Calculated properties

r²SCAN predicts that ZrCo4Ag [F-43m] has a magnetisation of 0.85 T and a spin polarisation at Fermi level of -50 %.
r²SCAN gives CsRbF3 [Cm] a magnetisation of 0.10 T.
r2SCAN+rVV10 gives RbNpSeS [R3m] a magnetisation of 0.38 T.
r2SCAN+rVV10 gives Cs4Sc3NpSe8 [R-3m] a magnetisation of 0.097 T.
r²SCAN predicts that Sr5Ge3F [I4/mcm] has a magnetisation of 0.043 T and a spin polarisation at Fermi level of -56 %.
r²SCAN gives Sr6Ca7 [R-3m] a magnetisation of 0.010 T and a spin polarisation at Fermi level of 14 %.
r²SCAN predicts that Zr3CrCo8 [R3m] has a magnetisation of 0.96 T and a spin polarisation at Fermi level of -49 %.
r2SCAN+U+rVV10 predicts that TlBa2MnCl8 [P-1] has a magnetisation of 0.14 T.